Calculated properties

PBEsol run on Ta3Pt2Ni [P21/m] finished: mean radius of the first coordination shell around the tantalum site = 2.873 Å
r2SCAN run on Nb4W2Ta3 [P-3m1, No. 164] (remark: doubtful: the result may have an error that comes from the set-up or the analysis) finished: mean radius of the first coordination shell around the tantalum site = 2.975 Å
PBEsol run on TiTa2NiSi4 [Pm, No. 6] finished: mean radius of the first coordination shell around the tantalum site = 2.862 Å
r2SCAN run on Ta3CoBi [P21/m, No. 11] finished: mean radius of the first coordination shell around the tantalum site = 2.820 Å
PBEsol run on BaTa3O8 [P21/m, No. 11] finished: mean radius of the first coordination shell around the tantalum site = 1.879 Å
r2SCAN+rVV10 run on ordered TaTe1.25S0.75 [Cm, No. 8] finished: mean radius of the first coordination shell around the tantalum site = 2.646 Å
rVV10 run on Ta2O5 [C2/m, No. 12] finished: mean radius of the first coordination shell around the tantalum site = 1.964 Å
r2SCAN+rVV10 run on Mo2Ta2S3Te5 [P3m1], on the lattice of Mo2V2S3Te5 (remark: doubtful: a label or description may not fit the structure that was computed) finished: mean radius of the first coordination shell around the tantalum site = 2.660 Å